At the r2SCAN+U level, the (101) surface plane of titanium(IV) oxide [Imma] (on: cation) shows an adsorption energy of H2O at a cation site of -0.73 eV, an adsorption energy of NH3 at a cation site of -0.97 eV and a relative energy of adsorption ΔE_ad(H2O) − ΔE_ad(NH3) at a surface metal or metalloid ion of 0.23 eV.
According to r2SCAN+U, the (310) surface plane of Ce8Pt2ZrO20 [P1] (on: cation) (remark: with the H2O split) has an adsorption energy of H2O at a cation site of -1.85 eV and a relative energy of adsorption ΔE_ad(H2O) − ΔE_ad(NH3) at a surface metal or metalloid ion of 0.45 eV.
At the r2SCAN+U level, the (1-10) surface plane of Cu2Ti3O7 [P-1] (on: cation) shows an adsorption energy of H2O at a cation site of -0.94 eV, an adsorption energy of NH3 at a cation site of -1.23 eV and a relative energy of adsorption ΔE_ad(H2O) − ΔE_ad(NH3) at a surface metal or metalloid ion of 0.29 eV.
At the r2SCAN+U level, the (101) surface plane of vanadyl molybdate [Pnma] (on: cation) shows an adsorption energy of H2O at a cation site of -0.82 eV, an adsorption energy of NH3 at a cation site of -1.03 eV and a relative energy of adsorption ΔE_ad(H2O) − ΔE_ad(NH3) at a surface metal or metalloid ion of 0.20 eV.
At the r2SCAN+U level, the (110) surface plane of AlIrV2O8 [C2/m] shows an adsorption energy of H2O at a cation site of -1.37 eV, an adsorption energy of NH3 at a cation site of -2.04 eV and a relative energy of adsorption ΔE_ad(H2O) − ΔE_ad(NH3) at a surface metal or metalloid ion of 0.67 eV.
According to r2SCAN+U, the (100) surface plane of spinel magnesium chromite (on: cation) has an adsorption energy of H2O at a cation site of -0.90 eV, an adsorption energy of NH3 at a cation site of -1.06 eV and a relative energy of adsorption ΔE_ad(H2O) − ΔE_ad(NH3) at a surface metal or metalloid ion of 0.16 eV.
According to r2SCAN+U, the (001) surface plane of ScRhV2O8 [C2/m] (on: cation) has an adsorption energy of H2O at a cation site of -1.35 eV, an adsorption energy of NH3 at a cation site of -1.37 eV and a relative energy of adsorption ΔE_ad(H2O) − ΔE_ad(NH3) at a surface metal or metalloid ion of 0.02 eV.
At the r²SCAN level, the (011) surface plane of CoAlO3 [P21/c] (on: cation) (remark: with the H2O split) shows an adsorption energy of H2O at a cation site of -1.48 eV and a relative energy of adsorption ΔE_ad(H2O) − ΔE_ad(NH3) at a surface metal or metalloid ion of 0.37 eV.
According to r²SCAN, the (100) surface of Nb2O5 [I-4] (on: cation) has an adsorption energy of H2O at a cation site of -1.01 eV, an adsorption energy of NH3 at a cation site of -1.20 eV and a relative energy of adsorption ΔE_ad(H2O) − ΔE_ad(NH3) at a surface metal or metalloid ion of 0.19 eV.
At the r2SCAN+U level, the (01-12) surface plane of MnTiV4O14 [R-3] (on: cation) shows an adsorption energy of H2O at a cation site of -1.18 eV, an adsorption energy of NH3 at a cation site of -1.75 eV and a relative energy of adsorption ΔE_ad(H2O) − ΔE_ad(NH3) at a surface metal or metalloid ion of 0.57 eV.
According to r²SCAN, the (001) surface plane of hafnium titanate [C2/c] (on: cation) has an adsorption energy of H2O at a cation site of -0.85 eV, an adsorption energy of NH3 at a cation site of -1.12 eV and a relative energy of adsorption ΔE_ad(H2O) − ΔE_ad(NH3) at a surface metal or metalloid ion of 0.28 eV.
According to r2SCAN+U, the (0001) surface plane of HgMnGe2Te2O12 [P-3] (on: cation) has an adsorption energy of H2O at a cation site of -1.14 eV, an adsorption energy of NH3 at a cation site of -1.51 eV and a relative energy of adsorption ΔE_ad(H2O) − ΔE_ad(NH3) at a surface metal or metalloid ion of 0.37 eV.
According to r²SCAN, the (20-1) surface plane of RbZn2VMoO8 [P21/c] (on: cation) has an adsorption energy of H2O at a cation site of -0.76 eV, an adsorption energy of NH3 at a cation site of -1.13 eV and a relative energy of adsorption ΔE_ad(H2O) − ΔE_ad(NH3) at a surface metal or metalloid ion of 0.37 eV.
At the r²SCAN level, the (01-12) surface of ZrV(BO3)2 [R-3] (on: cation) shows an adsorption energy of H2O at a cation site of -1.18 eV and a relative energy of adsorption ΔE_ad(CO) − ΔE_ad(H2O) at a surface metal or metalloid ion of 0.16 eV.
According to r²SCAN, the (0001) surface plane of HgMnTeO6 [P312] (on: cation) has an adsorption energy of H2O at a cation site of -1.11 eV, an adsorption energy of NH3 at a cation site of -1.63 eV and a relative energy of adsorption ΔE_ad(H2O) − ΔE_ad(NH3) at a surface metal or metalloid ion of 0.52 eV.
At the r²SCAN level, the (110) surface of petedunnite (CaZnSi2O6) [C2/c] (on: cation) (remark: with the H2O split) shows an adsorption energy of H2O at a cation site of -1.67 eV and a relative energy of adsorption ΔE_ad(H2O) − ΔE_ad(NH3) at a surface metal or metalloid ion of -0.49 eV.
At the r²SCAN level, the (100) surface of Gd2W3O12 [Pbcn] shows an adsorption energy of H2O at a cation site of -1.01 eV, an adsorption energy of CO at a cation site of -0.41 eV and a relative energy of adsorption ΔE_ad(CO) − ΔE_ad(H2O) at a surface metal or metalloid ion of 0.59 eV.
According to r2SCAN+U, the (001) surface plane of rhodium orthovanadate [P21] has an adsorption energy of H2O at a cation site of -1.77 eV, an adsorption energy of NH3 at a cation site of -2.35 eV and a relative energy of adsorption ΔE_ad(H2O) − ΔE_ad(NH3) at a surface metal or metalloid ion of 0.58 eV.
At the r2SCAN+U level, the (001) surface of Ca2Mo3O8 [P-1] shows an adsorption energy of H2O at a cation site of -1.12 eV, an adsorption energy of CO at a cation site of -0.36 eV and a relative energy of adsorption ΔE_ad(CO) − ΔE_ad(H2O) at a surface metal or metalloid ion of 0.76 eV.
According to r2SCAN+U, the (001) surface plane of Sr3Cu2Mo4O16 [P-1] has an adsorption energy of H2O at a cation site of -1.48 eV, an adsorption energy of CO at a cation site of -1.43 eV and a relative energy of adsorption ΔE_ad(CO) − ΔE_ad(H2O) at a surface metal or metalloid ion of 0.06 eV.
According to r²SCAN, the (20-1) surface plane of Al4SnO8 [C2/m] (on: cation) has an adsorption energy of H2O at a cation site of -1.02 eV, an adsorption energy of NH3 at a cation site of -1.22 eV and a relative energy of adsorption ΔE_ad(H2O) − ΔE_ad(NH3) at a surface metal or metalloid ion of 0.20 eV.
According to r²SCAN, the (100) surface plane of Ga3RhO6 [P21/m] (on: cation) has an adsorption energy of H2O at a cation site of -1.28 eV, an adsorption energy of NH3 at a cation site of -1.86 eV and a relative energy of adsorption ΔE_ad(H2O) − ΔE_ad(NH3) at a surface metal or metalloid ion of 0.59 eV.
At the r2SCAN+U level, the (001) surface plane of CaMg14CoO16 [Pmmm] (remark: with the H2O split) shows an adsorption energy of H2O at a cation site of -0.75 eV and a relative energy of adsorption ΔE_ad(H2O) − ΔE_ad(NH3) at a surface metal or metalloid ion of -0.17 eV.
At the r2SCAN+U level, the (103) surface plane of Ti7O13 [P-1] shows an adsorption energy of H2O at a cation site of -1.62 eV, an adsorption energy of CO at a cation site of -0.88 eV and a relative energy of adsorption ΔE_ad(CO) − ΔE_ad(H2O) at a surface metal or metalloid ion of 0.73 eV.
At the r2SCAN+U level, the (001) surface plane of Zn2Fe3(SeO4)6 [P-1] (on: cation) shows an adsorption energy of H2O at a cation site of -0.83 eV, an adsorption energy of NH3 at a cation site of -1.19 eV and a relative energy of adsorption ΔE_ad(H2O) − ΔE_ad(NH3) at a surface metal or metalloid ion of 0.36 eV.
According to r²SCAN, the (10-10) surface plane of tungstia [P-3c1] (on: cation) has an adsorption energy of H2O at a cation site of -1.11 eV and a relative energy of adsorption ΔE_ad(H2O) − ΔE_ad(NH3) at a surface metal or metalloid ion of 0.44 eV.
At the r²SCAN level, the (110) surface plane of CuAlSi2O6 [C2/c] (on: cation) shows an adsorption energy of H2O at a cation site of -0.75 eV, an adsorption energy of NH3 at a cation site of -0.95 eV and a relative energy of adsorption ΔE_ad(H2O) − ΔE_ad(NH3) at a surface metal or metalloid ion of 0.20 eV.
At the r²SCAN level, the (001) surface of CaGeB2O6 [C2/c] (remark: with the H2O split) shows an adsorption energy of H2O at a cation site of -1.56 eV.
At the r²SCAN level, the (10-14) surface of CrBO3 [R-3c] (on: cation) shows an adsorption energy of H2O at a cation site of -1.47 eV, an adsorption energy of NH3 at a cation site of -1.72 eV and a relative energy of adsorption ΔE_ad(H2O) − ΔE_ad(NH3) at a surface metal or metalloid ion of 0.26 eV.
According to r²SCAN, the (112) surface of In4HfRu(BO3)6 [P-1] (on: cation) (remark: with the H2O split) has an adsorption energy of H2O at a cation site of -1.80 eV and a relative energy of adsorption ΔE_ad(CO) − ΔE_ad(H2O) at a surface metal or metalloid ion of -1.23 eV.
According to r2SCAN+U, the (100) surface plane of CoFe7Mo12O48 [P1] (on: cation) has an adsorption energy of H2O at a cation site of -0.99 eV, an adsorption energy of NH3 at a cation site of -1.32 eV and a relative energy of adsorption ΔE_ad(H2O) − ΔE_ad(NH3) at a surface metal or metalloid ion of 0.33 eV.
At the r²SCAN level, the (100) surface of Lu2Mn3O7 [Pnnm] (on: cation) (remark: with the H2O split) shows an adsorption energy of H2O at a cation site of -1.20 eV and a relative energy of adsorption ΔE_ad(H2O) − ΔE_ad(NH3) at a surface metal or metalloid ion of -0.10 eV.